Calculated properties

* C16H8F4N2S2 (space group P21/c, no. 14): r²SCAN+rVV10 m*_DOS (electrons) 6.5 m0, effective conduction band density of states (300 K) 4.2e+20 per cm³, gap to the next-higher conduction band 0.00 eV, mh* 5.3 m0, density-of-states mass md* for holes 4.3 m0, effective DOS Nv (T = 300 K) 2.3e+20 per cm³
* CsZnGaF6 (space group Imma, no. 74): DFT-r2SCAN m*_DOS (electrons) 0.49 m0, effective conduction band density of states (300 K) 8.5e+18 per cm³, gap to the next-higher conduction band 3.25 eV, mh* 2.3 m0, density-of-states mass md* for holes 2.7 m0, effective DOS Nv (T = 300 K) 1.1e+20 per cm³
* Tl3LaTm2Se6 (space group C2/m, no. 12): r²SCAN+rVV10 m*_DOS (electrons) 2.4 m0, effective conduction band density of states (300 K) 9.6e+19 per cm³, gap to the next-higher conduction band 0.01 eV, mh* 0.31 m0, density-of-states mass md* for holes 0.33 m0, effective DOS Nv (T = 300 K) 4.8e+18 per cm³
* KIn(C2O4)2·4H2O (space group I41/a, no. 88): r²SCAN+rVV10 m*_DOS (electrons) 16 m0, effective conduction band density of states (300 K) 1.6e+21 per cm³, gap to the next-higher conduction band 0.00 eV, mh* 7.9 m0, density-of-states mass md* for holes 18 m0, effective DOS Nv (T = 300 K) 1.8e+21 per cm³
* Rb3As (space group P63/mmc, no. 194): r²SCAN+rVV10 m*_DOS (electrons) 0.14 m0, effective conduction band density of states (300 K) 1.3e+18 per cm³, gap to the next-higher conduction band 2.23 eV, mh* 2.5 m0, density-of-states mass md* for holes 5.1 m0, effective DOS Nv (T = 300 K) 2.9e+20 per cm³
* MgSc2SnO6 (space group R3, no. 146): DFT-r2SCAN m*_DOS (electrons) 0.59 m0, effective conduction band density of states (300 K) 1.1e+19 per cm³, gap to the next-higher conduction band 1.33 eV, mh* 4.6 m0, density-of-states mass md* for holes 16 m0, effective DOS Nv (T = 300 K) 1.5e+21 per cm³
* CaSnSe2 (space group R-3m, no. 166): r²SCAN+rVV10 m*_DOS (electrons) 0.27 m0, effective conduction band density of states (300 K) 3.6e+18 per cm³, gap to the next-higher conduction band 0.93 eV, mh* 0.30 m0, density-of-states mass md* for holes 0.28 m0, effective DOS Nv (T = 300 K) 3.8e+18 per cm³
* K3Sr2MoO6 (space group C2/m, no. 12): r²SCAN+U m*_DOS (electrons) 7.5 m0, effective conduction band density of states (300 K) 5.2e+20 per cm³, energy difference from the first conduction band to the next with the same spin 0.05 eV, density-of-states mass md* for holes 24 m0, effective DOS Nv (T = 300 K) 3e+21 per cm³, ΔE to next VB (same spin) 1.57 eV
* Rb2TaBr6 (space group Fm-3m, no. 225): r²SCAN+rVV10 m*_DOS (electrons) 1.7 m0, effective conduction band density of states (300 K) 5.7e+19 per cm³, energy difference from the first conduction band to the next with the same spin 0.00 eV, energy separation to the opposite-spin conduction band minimum 0.43 eV, mh* 3.2 m0, density-of-states mass md* for holes 5.6 m0
* Zn2CoF6 (space group R3, no. 146): r²SCAN+U m*_DOS (electrons) 0.50 m0, effective conduction band density of states (300 K) 9e+18 per cm³, energy difference from the first conduction band to the next with the same spin 0.51 eV, density-of-states mass md* for holes 28 m0, effective DOS Nv (T = 300 K) 3.8e+21 per cm³, ΔE to next VB (same spin) 0.01 eV
* KCrO3F (space group P1, no. 1): DFT-r2SCAN m*_DOS (electrons) 6.4 m0, effective conduction band density of states (300 K) 4.1e+20 per cm³, gap to the next-higher conduction band 0.02 eV, mh* 18 m0, density-of-states mass md* for holes 18 m0, effective DOS Nv (T = 300 K) 1.9e+21 per cm³
* C6H10CoO6 (space group C2/c, no. 15): r²SCAN+U+rVV10 m*_DOS (electrons) 15 m0, effective conduction band density of states (300 K) 1.4e+21 per cm³, energy difference from the first conduction band to the next with the same spin 0.00 eV, mh* 20 m0, density-of-states mass md* for holes 17 m0, effective DOS Nv (T = 300 K) 1.7e+21 per cm³
* K2NaV5O14·5H2O (space group P-1): DFT-r2SCAN m*_DOS (electrons) 21 m0, effective conduction band density of states (300 K) 2.5e+21 per cm³, gap to the next-higher conduction band 0.03 eV, density-of-states mass md* for holes 18 m0, effective DOS Nv (T = 300 K) 1.8e+21 per cm³, ΔE(VB1–VB2) 0.00 eV
* Co2As2O7 (space group Cm): r²SCAN+U m*_DOS (electrons) 0.39 m0, effective conduction band density of states (300 K) 6.1e+18 per cm³, energy difference from the first conduction band to the next with the same spin 0.80 eV, mh* 16 m0, density-of-states mass md* for holes 18 m0, effective DOS Nv (T = 300 K) 2e+21 per cm³
* BiTe2Br4 (space group P-1): r²SCAN+rVV10 m*_DOS (electrons) 2.6 m0, effective conduction band density of states (300 K) 1e+20 per cm³, gap to the next-higher conduction band 0.99 eV, mh* 4.1 m0, density-of-states mass md* for holes 6.8 m0, effective DOS Nv (T = 300 K) 4.5e+20 per cm³
* PbNi2F9 (space group C2, no. 5): r²SCAN+U m*_DOS (electrons) 5.4 m0, effective conduction band density of states (300 K) 3.1e+20 per cm³, energy difference from the first conduction band to the next with the same spin 0.10 eV, mh* 15 m0, density-of-states mass md* for holes 8.2 m0, effective DOS Nv (T = 300 K) 5.9e+20 per cm³